Simulation summary

orthorhombic BaYZn4 (Immm)
functional: r2SCAN+SOC
density of states within about 0.2 eV of the Fermi level: 0.691 states/eV per atom

tetragonal NbTiSi (I4/mmm)
functional: r2SCAN
lattice constant a: 3.623 Å
lattice constant c: 14.39 Å
density: 5.935 g/cm³
mean distance to the nearest neighbour: 2.619 Å
mean distance from Ti to its 8 nearest neighbours: 2.604 Å